Simulation summary

SevenNet-l3i5 (machine-learned potential) predicts that a neutral Au vacancy in PtPd6Au2 [C2/m] (36-atom cell, from the pure elements) has a defect formation energy of 1.2 eV.
r2SCAN meta-GGA gives the (001) surface of MgRhZn [I4/mmm] (20.4 Å film) a surface energy per unit area of 0.8 J/m².
HSE06 hybrid DFT gives Ag$_5$PtNi$_3$ [Imm2] a density of electronic states g(E) within roughly 0.4 eV on either side of the Fermi level of 0.242 states/eV per atom, a DOS spin polarization near E$_F$ of -11.06 % and a largest local magnetic moment (spin contribution) of 0.980 μ_B.
GGA-PBEsol predicts that the (100) surface of Si$_7$C [I$\bar{4}$2m] (d$_{slab}$ = 10.3 Å) has a conduction band minimum below the vacuum level of 4.6 eV.
r2SCAN meta-GGA gives a neutral B interstitial in VTa$_3$Hf$_2$C$_6$ [C2/m] (supercell of 36 atoms) a density of electronic states g(E) within roughly 0.4 eV on either side of the Fermi level of 0.276 states/eV per atom.
r2SCAN meta-GGA predicts that neutral antisite vanadium on the Au sublattice in AuNiV$_2$ [P4/mmm] (supercell of 32 atoms) has an average displacement of first-nearest-neighbor atoms away from the defect site of -0.037 Å and a displacement d$_{max}$ of the most displaced host atom of 0.046 Å.
r2SCAN meta-GGA gives a substitutional Mn impurity at the Mg site (next to 3 Al, 3 Ir, 4 Mg and 1 Pt) in Al$_2$PtIrMg$_4$ [P$\bar{6}$m2] (on 1 of 16 sublattice sites) a density of electronic states g(E) within roughly 0.4 eV on either side of the Fermi level of 0.418 states/eV per atom, a DOS spin polarization near E$_F$ of 2.44 %, a total magnetic moment per cell of 3.579 μ_B and a largest local magnetic moment (spin contribution) of 4.117 μ_B.
optB88-vdW gives the (0001) surface of Mo$_3$Nb [R$\bar{3}$m] (d$_{slab}$ = 5.5 Å) (remark: doubtful: it includes the strain energy of another functional's geometry) a surface energy per unit area of 3.1 J/m².
HSE06 hybrid DFT predicts that a neutral Ti vacancy (site 2 of 2) in Ir$_2$TaTi$_5$ [P$\bar{4}$m2] (relative to the pure elements, supercell of 32 atoms) (remark: doubtful: it includes the strain energy of another functional's geometry) has a defect formation energy of 2.9 eV.
HSE06 hybrid DFT gives the (110) surface of GaCuY$_2$ [Fm$\bar{3}$m] (d$_{slab}$ = 12.3 Å) (remark: doubtful) a density of electronic states g(E) within roughly 0.2 eV on either side of the Fermi level of 0.424 states/eV per atom.
r2SCAN meta-GGA predicts that a substitutional Hg impurity at the Al site (site 1 of 2) in Al$_3$GaP$_4$ [Pmm2] (on 1 of 12 sublattice sites) has a unit-cell edge length a of 3.886 Å, a unit-cell edge length b of 7.766 Å, a lattice parameter c of 5.479 Å, a mean dopant-site bond length (CN = 4) of 2.520 Å and a change in average atomic volume of 1.204 %.
EAM (force field) predicts that Ni$_2$PdCo [P3m1] has a bulk modulus B$_0$ of 152 GPa.
r²SCAN+SOC predicts that a substitutional Hf impurity at the Y site in ThSi2-type yttrium disilicide [I4$_1$/amd] (on 1 of 10 sublattice sites) has a density of electronic states g(E) within roughly 0.4 eV on either side of the Fermi level of 0.400 states/eV per atom.
HSE06 hybrid DFT predicts that the (10$\bar{1}$0) surface of ZnRh$_2$Y$_3$Mg$_3$ [P$\bar{6}$2m] (d$_{slab}$ = 6.4 Å) has an E$_{vac}$ − E$_F$ of 3.2 eV.
rVV10 predicts that a sheet of Bi2Sb4SeTe8 [C2/m] (2 layers) has a reciprocal of the direction-averaged inverse hole effective mass of 0.222 m_e.
PET-OMAD-S (machine-learned potential) predicts that a neutral N interstitial in Al$_4$Ti$_2$Y [I4/mmm] (relative to the pure elements, supercell of 28 atoms) has a defect formation energy of -1.7 eV.